DFT results

With r2SCAN+rVV10, we obtain for TlSn2SbO8 (Immm) an average volume per atom of 12.4 Å3/atom. With r2SCAN, we obtain for Ca2MnTcO6 (C2/m) a ΔHf of -2.51 eV atom⁻¹. With r2SCAN, we obtain for LuOs3Be2 (P6/mmm) (spin-unpolarized) a bulk modulus of 215 GPa. Calculations on Ba4Co3O9 (Cm) with r2SCAN+U yield a maximum local magnetic moment of 2.91 μ_B, a magnetic polarization J of 0.00 T and a min(E_non-FM) − EFM of -19 meV per magnetic atom.